Calculated properties

MgZn₄Te₅ (P3m1, no. 156) / r2SCAN+rVV10 and r2SCAN / hole polaron mass 1.1 m_e
6H-ZnS (P63mc) / r2SCAN / hole polaron mass 1.4 m_e
BiNbO₄ (bismuth niobate) (I4₁/a, no. 88) / r2SCAN / hole polaron mass 3.5 m_e
YCuMgSe₃ (P2₁/m, no. 11) / r2SCAN / hole polaron mass 1.6 m_e
AgAlSeS (Cc, no. 9) / r2SCAN / hole polaron mass 1.1 m_e
YAl₃N₄ (Cm, no. 8) / r2SCAN / hole polaron mass 7.3 m_e
BaNd₂BeO₅ (P2₁/c, no. 14) / r2SCAN / hole polaron mass 6.7 m_e
defect chalcopyrite HgGa2S4 (I-4) / r2SCAN / hole polaron mass 1.8 m_e
AgInGa4Te8 (C2) / r2SCAN+rVV10 and r2SCAN / hole polaron mass 0.42 m_e
Cu2AlBSe4 (I-4) / r2SCAN / hole polaron mass 0.83 m_e
SiSeS (Cmmm, no. 65) / r2SCAN+rVV10 and r2SCAN / hole polaron mass 1.8 m_e
BaNbVO6 (P3) / r2SCAN / hole polaron mass 6.7 m_e
Ba₃GaS₄Cl (Pnma, no. 62) / r2SCAN+rVV10 and r2SCAN / hole polaron mass 3.3 m_e
InAlP₂ (I4̄2d, no. 122) / r2SCAN / hole polaron mass 0.62 m_e
CuAlTeSe (I2₁2₁2₁, no. 24) / r2SCAN / hole polaron mass 0.83 m_e
MoO₃ (molybdenum trioxide) (Pc, no. 7) / r2SCAN+rVV10 and r2SCAN / hole polaron mass 9.5 m_e
Cu₂CdSiSeS₃ (Cm, no. 8) / r2SCAN / hole polaron mass 1.1 m_e
Ga₄GeSb₂Se (I4̄2m, no. 121) / r2SCAN+rVV10 and r2SCAN / hole polaron mass 0.30 m_e
Zn3BeSe4 (I-42m) / r2SCAN / hole polaron mass 0.74 m_e
La₃MgAlS₇ (P6₃, no. 173) / r2SCAN / hole polaron mass 1.8 m_e
Be₂TeSe (I4̄2d, no. 122) / r2SCAN / hole polaron mass 0.63 m_e
NdNbO₄ (neodymium niobate) (C2/c, no. 15) / r2SCAN / hole polaron mass 6.9 m_e
Ti₂Ni₂GaBi (I4̄2d, no. 122) / r2SCAN / hole polaron mass 1.4 m_e
CoSbS (Pbca) / r2SCAN / hole polaron mass 0.55 m_e